Q: What does MACE-MPA-0 (machine-learned potential) give for the Fe₂Pt (001) surface (space group I4₁/amd) (22.6 Å thick layer)?
A: The surface energy γ is 1.8 J/m^2.

Q: What does PBEsol+SOC give for the IrCo₃Ni₂ (112̄0) surface (space group P3m1) (3.8 Å thick layer)?
A: The surface energy γ is 2.8 J/m^2.

Q: What does DFT (PBEsol) give for the Pd₂NiAu (112̄0) surface (space group R3̄m) (8.3 Å thick layer)?
A: The surface energy γ is 1.8 J/m^2.

Q: What does DFT (r2SCAN) give for the InAl₂NAs₂ (010) surface (space group Cm) (3.7 Å thick layer)?
A: The surface energy γ is 0.5 J/m^2.

Task: estimate the hybrid DFT (HSE06) result for the Ca₃Ag₂ (100) surface (space group P4/mbm) (12.0 Å thick layer) (remark: doubtful: it includes the strain energy of another functional's geometry).
Answer: surface energy γ 0.6 J/m^2

Q: What does DFT (r2SCAN) give for the SnHgS₂ (112̄0) surface (space group R3̄m) (5.4 Å thick layer)?
A: The surface energy γ is 0.5 J/m^2.

Q: What does PET-OMat-S (machine-learned potential) give for the CoPdNi₂ (100) surface (space group I4̄m2) (3.6 Å thick layer)?
A: The surface energy γ is 1.9 J/m^2.

Task: estimate the hybrid DFT (HSE06) result for the FeNb₂O₆ (001) surface (space group C2/m) (6.0 Å thick layer).
Answer: surface energy γ 0.9 J/m^2

Task: estimate the hybrid DFT (HSE06) result for the Ag₃Zn₃Ga₂ (010) surface (space group C2/m) (6.8 Å thick layer) (remark: doubtful: it includes the strain energy of another functional's geometry).
Answer: surface energy γ 0.8 J/m^2

Task: estimate the MS-B86bl result for the (110) surface of BaMgH4 (space group Cmcm) (3.9 Å film) (remark: doubtful: it includes the strain energy of another functional's geometry).
Answer: surface energy γ 0.4 J/m^2

Q: What does DFT (r2SCAN) give for the CeCuOTe (100) surface (space group P4/nmm) (4.0 Å thick layer)?
A: The surface energy γ is 0.5 J/m^2.

Q: What does PET-OMat-S (machine-learned potential) give for the ZrNiSi (100) surface (space group Imm2) (3.9 Å thick layer)?
A: The surface energy γ is 2.1 J/m^2.